Computed values

- ordered Ga0.875Al0.125P [P3m1], point defect Al_P^{0} (site 1 of 8), supercell of 48 atoms: PBEsol (remark: doubtful) net spin moment of the cell 0.117 μB, largest spin moment on one atom 0.013 μB
- Ca1 Ge1 N2 [I-42d], point defect Sb_Ge, substitution level 1/8: PBE net spin moment of the cell 0.926 μB, largest spin moment on one atom 0.149 μB